InRuLa₃, slab cut parallel to the (101̄0) plane, thickness ≈ 13 Å, indices referred to the ordered cell, Y substituted for the outermost La by DFT-HSE06 -> work function 3.1 eV
rhombohedral Bi₂PoSe₂ (R3m), free-standing 2D crystal, 3 monolayers by r2SCAN+D3(BJ) (remark: doubtful) -> work function 6.2 eV